{"compound": "ordered In0.5Ga0.5N", "space_group": "Pmn2_1", "method": "GLLB-SC", "average electron effective mass [mₑ]": 0.09}
{"compound": "manganese bismuthide (MnBi)", "space_group": "P6_3/mmc", "system": "ferromagnetic (10-10) planes stacked antiferromagnetically", "method": "PBE", "density of electronic states g(E) within roughly 0.4 eV on either side of the Fermi level [states/eV per atom]": 0.785, "maximum site-projected spin moment [μ_B]": 3.320, "total energy relative to the ferromagnetically initialized calculation [meV per Mn atom]": 151.1, "measured": "MnBi (low-temperature phase (LTP), P63/mmc): ordered moment = 3.8 μB (for Mn, low temperature, approximate, neutron scattering)"}
{"compound": "RuIrSi4", "space_group": "P4/mmm", "method": "WC", "density of electronic states g(E) within roughly 0.2 eV on either side of the Fermi level [states/eV per atom]": 0.563}
{"compound": "B2 FeCo", "space_group": "Pm-3m", "method": "PBE", "Debye temperature from elastic constants [K]": 491.0}
{"compound": "WTiSe2Te2", "space_group": "P-6m2", "method": "PBE", "density of electronic states g(E) within roughly 0.2 eV on either side of the Fermi level [states/eV per atom]": 0.460}
{"compound": "RuCo", "space_group": "P3m1", "method": "BLYP", "density of electronic states g(E) within roughly 0.4 eV on either side of the Fermi level [states/eV per atom]": 1.147, "spin polarization near EF [%]": -5.13, "maximum site-projected spin moment [μ_B]": 1.520}
{"compound": "ordered Cd0.5Zn0.5SnO2", "space_group": "P4mm", "system": "at 2 GPa", "method": "PBE+D3(BJ)", "V/N [Å³ per atom]": 14.7}
{"compound": "ordered Ta0.5Nb1.5AsBi", "space_group": "Pmm2", "method": "r²SCAN", "V/N [Å³ per atom]": 20.3}
{"compound": "ordered Ti0.5Hf0.5O2", "space_group": "Cmmm", "method": "B3PW91", "computed band-gap energy [eV]": 3.87, "measured": "Ti0.5Hf0.5O2 (orthorhombic, Pbcn): optical gap = 3.42 eV (film, annealed, indirect allowed transition, XPS Hf:Ti 0.38:0.62, optical absorption)"}
{"compound": "Na6S2O8FCl", "space_group": "Fm-3m", "method": "SevenNet-l3i5 (machine-learned potential)", "ΔEf [eV/atom]": -1.94}
{"compound": "Sr2WMoO6", "space_group": "Fm-3m", "method": "PBEsol+U", "total magnetic moment per atom [μB per atom]": 0.20}
{"compound": "TiWC", "space_group": "P3m1", "method": "PBEsol", "V/N [Å³ per atom]": 12.3}
{"compound": "Sc4N3F3", "space_group": "C2", "method": "PBEsol", "computed direct band gap [eV]": 2.121}
{"compound": "Pb2BiTaO6", "space_group": "R-3", "system": "under uniaxial strain of +1% in the [11-20] direction", "method": "HSE06@PBE", "computed band-gap energy [eV]": 2.91}
{"compound": "Ti2ZrNbGe2Si6", "space_group": "C222", "system": "under biaxial strain of +0.8% in the (010) plane", "method": "PW91", "density of electronic states g(E) within roughly 0.4 eV on either side of the Fermi level [states/eV per atom]": 0.295}
{"compound": "InSbOF5", "space_group": "C2/m", "method": "PBE", "remark": "doubtful: it includes the strain energy of another functional's geometry", "ΔEf [eV/atom]": -2.10}